{"formula": "Ga6Fe6Zr", "sg": "Immm", "xc": "r2SCAN", "net magnetization [μB/atom]": 1.07}
{"formula": "RbFe2Te3", "sg": "Cmcm", "xc": "r2SCAN", "net magnetization [μB/atom]": 0.00}
{"formula": "Ga2Ti6O", "sg": "Fm-3m", "xc": "r2SCAN", "net magnetization [μB/atom]": 0.00}
{"formula": "BiPbTl", "sg": "Cmc21", "xc": "r2SCAN", "net magnetization [μB/atom]": 0.00}
{"formula": "PdBa2O3", "sg": "Immm", "xc": "r2SCAN", "net magnetization [μB/atom]": 0.00}
{"formula": "Ti2Ni3Si", "sg": "P63/mmc", "xc": "r2SCAN", "net magnetization [μB/atom]": 0.27}
{"formula": "Y4Al6O15", "sg": "C2/c", "xc": "r2SCAN", "net magnetization [μB/atom]": 0.00}
{"formula": "MgCd2S3", "sg": "Cmc21", "xc": "r2SCAN", "net magnetization [μB/atom]": 0.00}
{"formula": "ScNiSn", "sg": "Pnma", "xc": "r2SCAN", "net magnetization [μB/atom]": 0.00}
{"formula": "GaHf4C2", "sg": "Cmcm", "xc": "r2SCAN", "net magnetization [μB/atom]": 0.00}
{"formula": "AlAsO4", "sg": "P6222", "xc": "r2SCAN", "net magnetization [μB/atom]": 0.00}
{"formula": "Al2SbAs", "sg": "I-42d", "xc": "r²SCAN+rVV10", "net magnetization [μB/atom]": 0.00}
{"formula": "CaBaI4", "sg": "P2/c", "xc": "r²SCAN+rVV10", "net magnetization [μB/atom]": 0.00}
{"formula": "ZrRh2Si", "sg": "Cmcm", "xc": "r2SCAN", "net magnetization [μB/atom]": 0.00}
{"formula": "TiHf2N2", "sg": "Immm", "xc": "r2SCAN", "net magnetization [μB/atom]": 0.00}
{"formula": "ScMg2O3", "sg": "Immm", "xc": "r2SCAN", "net magnetization [μB/atom]": 0.00}
{"formula": "GaCdCuS3", "sg": "Cm", "xc": "r2SCAN", "net magnetization [μB/atom]": 0.00}
{"formula": "CoBe3", "sg": "Fm-3m", "xc": "r²SCAN+rVV10", "remark": "the magnetic order is undecided", "net magnetization [μB/atom]": 0.00}
{"formula": "AlIr5Mg2B2", "sg": "P4/mbm", "xc": "r2SCAN", "net magnetization [μB/atom]": 0.00}
{"formula": "AlIn2P3", "sg": "I-4m2", "xc": "r²SCAN+rVV10", "net magnetization [μB/atom]": 0.00}
{"formula": "Hg3Ca5", "sg": "I4/mcm", "xc": "r2SCAN", "net magnetization [μB/atom]": 0.00}
{"formula": "Zn2GeS4", "sg": "I-4", "xc": "r2SCAN", "net magnetization [μB/atom]": 0.00}
{"formula": "InZr2N", "sg": "P63/mmc", "xc": "r2SCAN", "net magnetization [μB/atom]": 0.00}
{"formula": "6R-CaSi2", "sg": "R-3m", "xc": "r2SCAN", "net magnetization [μB/atom]": 0.00}
{"formula": "ZrIn3", "sg": "I4/mmm", "xc": "r2SCAN", "net magnetization [μB/atom]": 0.00}
{"formula": "Sc3TaN4", "sg": "Cmmm", "xc": "r2SCAN", "net magnetization [μB/atom]": 0.00}
{"formula": "ZrTl2O3", "sg": "P21/m", "xc": "r2SCAN", "net magnetization [μB/atom]": 0.00}
{"formula": "Na2HfO3", "sg": "Pnma", "xc": "r2SCAN", "net magnetization [μB/atom]": 0.00}
{"formula": "CaBe2Ge2-type Ir2YSi2", "xc": "r2SCAN", "net magnetization [μB/atom]": 0.00}
{"formula": "CaNi4P3", "sg": "P4/mmm", "xc": "r2SCAN", "net magnetization [μB/atom]": 0.00}
{"formula": "Ba6SbP3", "sg": "I-42d", "xc": "r²SCAN+rVV10", "net magnetization [μB/atom]": 0.00}
{"formula": "zinc-blende GeSi", "sg": "F-43m", "xc": "r²SCAN+rVV10", "net magnetization [μB/atom]": 0.00}